Calculated properties

We ran PET-MAD-S 1.6 (machine-learned potential) on trigonal Hg₄S₃Se [P3m1, trigonal] and found that its wavenumber of the lowest-lying optical phonon at the Brillouin zone centre (negative if imaginary) is 18.24 cm⁻¹.
We ran PBEsol on rhombohedral Ba₂PtSi (barium platinum silicide) [R3m, rhombohedral] and found that its wavenumber of the lowest-lying optical phonon at the Brillouin zone centre (negative if imaginary) is 60.38 cm⁻¹, its phonon-limited basal-plane resistivity at 300 K is 64.59 μΩ cm, its phonon contribution to the c-axis resistivity at 300 K is 130.2 μΩ cm, its EPC constant λ is 0.642 and its electronic mean free path ℓ at 300 K is 5.732 nm.
We ran r²SCAN on rhombohedral In₅N₂P₂Sb [R3m, rhombohedral] and found that its wavenumber of the lowest-lying optical phonon at the Brillouin zone centre (negative if imaginary) is 25.30 cm⁻¹.
When trigonal HfZr₂S₂Se₄ [P3m1, trigonal] (+1.5% biaxial strain in the (0001) plane) is calculated with r²SCAN+D3(BJ), the wavenumber of the lowest-lying optical phonon at the Brillouin zone centre (negative if imaginary) is 19.60 cm⁻¹.
When hexagonal Hf₄AsC₂S [P-6m2, hexagonal] is calculated with MACE-MPA-0 (machine-learned potential), the wavenumber of the lowest-lying optical phonon at the Brillouin zone centre (negative if imaginary) is 60.05 cm⁻¹.
When WH [P63/mmc] (-3% biaxial strain in the (0001) plane) is calculated with MACE-MPA-0 (machine-learned potential), the wavenumber of the lowest-lying optical phonon at the Brillouin zone centre (negative if imaginary) is 111.5 cm⁻¹.
We ran r²SCAN on monoclinic Cs₃RbAu₂P₂ (cesium rubidium gold phosphide) [Pm, monoclinic] and found that its wavenumber of the lowest-lying optical phonon at the Brillouin zone centre (negative if imaginary) is 30.09 cm⁻¹.
We ran PET-OMat-S (machine-learned potential) on rhombohedral AgAl₄Si (silver aluminum silicide) [R-3m, rhombohedral] and found that its wavenumber of the lowest-lying optical phonon at the Brillouin zone centre (negative if imaginary) is 62.43 cm⁻¹.
When rutile VO₂ is calculated with r²SCAN, the wavenumber of the lowest-lying optical phonon at the Brillouin zone centre (negative if imaginary) is -291.5 cm⁻¹.
When hexagonal KS (potassium sulfide) [P-6m2, hexagonal] is calculated with r²SCAN, the wavenumber of the lowest-lying optical phonon at the Brillouin zone centre (negative if imaginary) is 105.8 cm⁻¹, the average lattice thermal conductivity at 300 K is 1.305 W/(m·K), the 300 K lattice thermal conductivity (LTC) transverse to the c axis is 1.456 W/(m·K) and the orientation-averaged phonon thermal conductivity at 300 K for isotopically pure material is 1.307 W/(m·K).
We ran LDA on tetragonal ZrNiCuSi₂ (zirconium nickel copper silicide) [I-4m2, tetragonal] and found that its wavenumber of the lowest-lying optical phonon at the Brillouin zone centre (negative if imaginary) is 166.4 cm⁻¹.
We ran PBEsol on Y2AuO2 [I4/mmm] and found that its wavenumber of the lowest-lying optical phonon at the Brillouin zone centre (negative if imaginary) is 55.16 cm⁻¹, its phonon-limited basal-plane resistivity at 300 K is 13.29 μΩ cm, its phonon contribution to the c-axis resistivity at 300 K is 1391 μΩ cm, its EPC constant λ is 0.318 and its electronic mean free path ℓ at 300 K is 11.87 nm.